DFT results

r2SCAN's bands fitted to HSE06's (with spin-orbit coupling) gives SnGeTe2 in Cc an energy gap E$_g$ of the band structure used, at the HSE06+SOC level of 0.56 eV.

r2SCAN's bands fitted to HSE06's (with spin-orbit coupling) gives Zn$_3$Sb$_2$Se$_6$ in I$\bar{4}$3m (temperature: 900, bands: hse06, carriers: electrons, doping: 19) an energy gap E$_g$ of the band structure used, at the HSE06+SOC level of 2.70 eV.